HSE06 on r²SCAN geometries predicts that an O atom (bonded to 1 In, 1 Ga and 1 Zn; 3.55 Å from the defect) at an O vacancy (charge 0; the missing O was bonded to 1 In, 1 Ga and 2 Zn; nearest metals In at 1.5 Å, Ga at 1.8 Å, Zn at 2.2 Å, Zn at 2.7 Å and Ga at 3.5 Å) in a-InGaZnO4 (cooling rate 3 K/ps) (remark: such values missed their lab check; a learned potential made the glass; includes a lasting rearrangement of the glass) has a C_Q (e²qQ/h) of ¹⁷O of 4.45 MHz.